Simulation summary

According to diffusion Monte Carlo on cohesion (with LDA's fixed nodes, against r²SCAN), Gd2S3-type scandium(III) oxide has a cohesive energy correction ΔE_coh from diffusion quantum Monte Carlo of -0.16 eV per atom.
According to diffusion Monte Carlo on cohesion (with LDA's fixed nodes, against r²SCAN+rVV10), SrYScTe4 in P2/m, monoclinic has a cohesive energy correction ΔE_coh from diffusion quantum Monte Carlo of -0.07 eV per atom.
According to diffusion Monte Carlo on cohesion (with LDA's fixed nodes, against r²SCAN+rVV10), BaP3 in C2/m, monoclinic has a cohesive energy correction ΔE_coh from diffusion quantum Monte Carlo of -0.22 eV per atom.
At the diffusion Monte Carlo on cohesion (with LDA's fixed nodes, against r²SCAN+rVV10) level, Ba2MgP2 in Cmc21, orthorhombic shows a cohesive energy correction ΔE_coh from diffusion quantum Monte Carlo of -0.32 eV per atom.
According to diffusion Monte Carlo on cohesion (with LDA's fixed nodes, against r²SCAN+rVV10), Ca2NCl in R-3m has a cohesive energy correction ΔE_coh from diffusion quantum Monte Carlo of -0.30 eV per atom.
At the diffusion Monte Carlo on cohesion (with LDA's fixed nodes, against r²SCAN) level, NaAl3Si3O11 in P21/c shows a cohesive energy correction ΔE_coh from diffusion quantum Monte Carlo of 0.02 eV per atom.
At the diffusion Monte Carlo on cohesion (with LDA's fixed nodes, against r²SCAN) level, BaSF in C2/m, monoclinic shows a cohesive energy correction ΔE_coh from diffusion quantum Monte Carlo of 0.01 eV per atom.
At the diffusion Monte Carlo on cohesion (with LDA's fixed nodes, against r²SCAN) level, Ca4Al6O12S in I-43m shows a cohesive energy correction ΔE_coh from diffusion quantum Monte Carlo of -0.05 eV per atom.
According to diffusion Monte Carlo on cohesion (with LDA's fixed nodes, against r²SCAN), RbCaH3 (rubidium calcium hydride) in Pm-3m, cubic has a cohesive energy correction ΔE_coh from diffusion quantum Monte Carlo of 0.01 eV per atom.
According to diffusion Monte Carlo on cohesion (with LDA's fixed nodes, against r²SCAN), NaBr (sodium bromide) in P63/mmc, hexagonal has a cohesive energy correction ΔE_coh from diffusion quantum Monte Carlo of 0.11 eV per atom.
According to diffusion Monte Carlo on cohesion (with LDA's fixed nodes, against r²SCAN), Al2S3 (aluminium sulphide) in R-3c, rhombohedral has a cohesive energy correction ΔE_coh from diffusion quantum Monte Carlo of 0.00 eV per atom.
At the diffusion Monte Carlo on cohesion (with LDA's fixed nodes, against r²SCAN) level, layered alpha-lithium metaaluminate shows a cohesive energy correction ΔE_coh from diffusion quantum Monte Carlo of 0.00 eV per atom.
According to diffusion Monte Carlo on cohesion (with LDA's fixed nodes, against r²SCAN+rVV10), SiSeS in C2/m, monoclinic has a cohesive energy correction ΔE_coh from diffusion quantum Monte Carlo of -0.13 eV per atom.
According to diffusion Monte Carlo on cohesion (with LDA's fixed nodes, against r²SCAN+rVV10), SrY2Te4 in P2/m has a cohesive energy correction ΔE_coh from diffusion quantum Monte Carlo of 0.02 eV per atom.
According to diffusion Monte Carlo on cohesion (with LDA's fixed nodes, against r²SCAN+rVV10), Sr3B2S6 in C2/c, monoclinic has a cohesive energy correction ΔE_coh from diffusion quantum Monte Carlo of -0.16 eV per atom.
According to diffusion Monte Carlo on cohesion (with LDA's fixed nodes, against r²SCAN), Ba3(PO4)2 (tribarium phosphate) in R-3m, rhombohedral has a cohesive energy correction ΔE_coh from diffusion quantum Monte Carlo of -0.09 eV per atom.
At the diffusion Monte Carlo on cohesion (with LDA's fixed nodes, against r²SCAN) level, Ba3Sc2O6 in I4/mmm, tetragonal shows a cohesive energy correction ΔE_coh from diffusion quantum Monte Carlo of -0.08 eV per atom.
According to diffusion Monte Carlo on cohesion (with LDA's fixed nodes, against r²SCAN+rVV10), SiH in P-3m1 has a cohesive energy correction ΔE_coh from diffusion quantum Monte Carlo of -0.05 eV per atom.
At the diffusion Monte Carlo on cohesion (with LDA's fixed nodes, against r²SCAN) level, LiSb3O4Cl2 in Amm2 shows a cohesive energy correction ΔE_coh from diffusion quantum Monte Carlo of 0.00 eV per atom.
At the diffusion Monte Carlo on cohesion (with LDA's fixed nodes, against r²SCAN) level, LiBaSb in P63/mmc shows a cohesive energy correction ΔE_coh from diffusion quantum Monte Carlo of 0.00 eV per atom.
According to diffusion Monte Carlo on cohesion (with LDA's fixed nodes, against r²SCAN+rVV10), Sr2MgTeO6 in C2/m, monoclinic has a cohesive energy correction ΔE_coh from diffusion quantum Monte Carlo of -0.38 eV per atom.
At the diffusion Monte Carlo on cohesion (with LDA's fixed nodes, against r²SCAN) level, Y2OSe2 in C2/m, monoclinic shows a cohesive energy correction ΔE_coh from diffusion quantum Monte Carlo of 0.17 eV per atom.
At the diffusion Monte Carlo on cohesion (with LDA's fixed nodes, against r²SCAN) level, CaBeSbH in P3m1, trigonal shows a cohesive energy correction ΔE_coh from diffusion quantum Monte Carlo of -0.21 eV per atom.
At the diffusion Monte Carlo on cohesion (with LDA's fixed nodes, against r²SCAN+rVV10) level, SrICl in Pnma, orthorhombic shows a cohesive energy correction ΔE_coh from diffusion quantum Monte Carlo of -0.11 eV per atom.
According to diffusion Monte Carlo on cohesion (with LDA's fixed nodes, against r²SCAN), delta′-strontium metasilicate in P21/c, monoclinic has a cohesive energy correction ΔE_coh from diffusion quantum Monte Carlo of -0.04 eV per atom.
At the diffusion Monte Carlo on cohesion (with LDA's fixed nodes, against r²SCAN) level, Sr(SCN)2 (strontium thiocyanate) in C2/c, monoclinic shows a cohesive energy correction ΔE_coh from diffusion quantum Monte Carlo of -0.05 eV per atom.
According to diffusion Monte Carlo on cohesion (with LDA's fixed nodes, against r²SCAN), Sr2H2ICl in P4mm, tetragonal has a cohesive energy correction ΔE_coh from diffusion quantum Monte Carlo of 0.02 eV per atom.
At the diffusion Monte Carlo on cohesion (with LDA's fixed nodes, against r²SCAN+rVV10) level, Al5Sb3Te3 in Pmm2, orthorhombic shows a cohesive energy correction ΔE_coh from diffusion quantum Monte Carlo of -0.08 eV per atom.
At the diffusion Monte Carlo on cohesion (with LDA's fixed nodes, against r²SCAN) level, SrAl4O7 in C2/c shows a cohesive energy correction ΔE_coh from diffusion quantum Monte Carlo of 0.02 eV per atom.
At the diffusion Monte Carlo on cohesion (with LDA's fixed nodes, against r²SCAN) level, Ca5Al2Si3O14 in P1, triclinic shows a cohesive energy correction ΔE_coh from diffusion quantum Monte Carlo of -0.02 eV per atom.
According to diffusion Monte Carlo on cohesion (with LDA's fixed nodes, against r²SCAN), Si2(CN2)N2 in Aea2, orthorhombic has a cohesive energy correction ΔE_coh from diffusion quantum Monte Carlo of 0.02 eV per atom.
At the diffusion Monte Carlo on cohesion (with LDA's fixed nodes, against r²SCAN) level, SrZrO3 in Pnma shows a cohesive energy correction ΔE_coh from diffusion quantum Monte Carlo of 0.06 eV per atom.